First-principles data

| formula | space group | method | K0 [GPa] |
|---|---|---|---|
| In3Ga3AlAs7 | R3m | SevenNet-l3i5 (machine-learned potential) | 54 |
| Cd2Zr3O8 | C2/m | DFT-HSE06 | 124 |